Computed values

compound	symmetry	system	method	volume [Å³ per atom]
ordered CdS0.5Se0.5	P-6m2, no. 187	(0001) plane strained biaxially by -1.2%	PBEsol+D3(BJ)	20.5